DFT results

Calculations on (cyclopentadienyl)tris(dimethylamido)zirconium adsorbed on a full inhibitor layer of aniline (bound by aniline → C6H6N* + ½ H2; 4.5 per nm²) on bare TiN(100) (1.78 nm² cell, gas at 10 Pa) with transition-state theory on r²SCAN+rVV10 (remark: not checked against measurements; its electronic state is in doubt; with estimated vibrations) yield a log10 of the equilibrium fractional coverage by the intact molecule at 250 °C, ignoring reactions of -10.2.

With transition-state theory on rev-vdW-DF2//r²SCAN+rVV10, we obtain for methoxo(methyl)bis(methylcyclopentadienyl)hafnium adsorbed on amorphous SiO$_{2}$ surface with 4.1 F atoms per nm² (A = 1.45 nm², P = 10 Pa) (remark: not checked against measurements; one patch of a glass that a learned potential made; the adsorbed molecule has a nearly broken bond; the slab has a lower form) a log10 of the equilibrium fractional coverage by the intact molecule at 250 °C, ignoring reactions of -12.1.

Calculations on tris(acetylacetonato)ruthenium adsorbed on Cu (111), bare (A = 1.48 nm², P = 10 Pa) with transition-state theory on r²SCAN+rVV10 (remark: a lower, reacted state exists) yield a log10 of the equilibrium fractional coverage by the intact molecule at 250 °C, ignoring reactions of -5.8.

With transition-state theory on optB88-vdW//r²SCAN+rVV10, we obtain for Hf(NO3)4 adsorbed on a full inhibitor layer of aniline (bound by aniline → C6H6N* + ½ H2; 2.7 per nm²) on W (110), bare (A = 1.48 nm², P = 10 Pa) (remark: not checked against measurements; the adsorbed precursor is ionized, so this holds only at about one per cell; with estimated vibrations) a log10 of the equilibrium fractional coverage by the intact molecule at 250 °C, ignoring reactions of -1.0.

Calculations on MoO2Cl2 adsorbed on a full inhibitor layer of aniline (bound by aniline + NH2* → C6H6N* + NH3; 3.8 per nm²) on aminated m-HfO$_{2}$(001) with 3.8 bridging NH$_{2}$/nm² and 3.8 bridging OH/nm² (A = 1.06 nm², P = 10 Pa) with transition-state theory on optB88-vdW//r²SCAN+rVV10 (remark: not checked against measurements; the slab has a lower form; with estimated vibrations) yield a log10 of the equilibrium fractional coverage by the intact molecule at 400 °C, ignoring reactions of -8.6.

With transition-state theory on rev-vdW-DF2//r²SCAN+rVV10, we obtain for Co(CO)3(NO) adsorbed on Ru (0001), bare (A = 1.01 nm², P = 10 Pa) (remark: this method missed its lab check on desorption) a log10 of the equilibrium fractional coverage by the intact molecule at 250 °C, ignoring reactions of 0.0.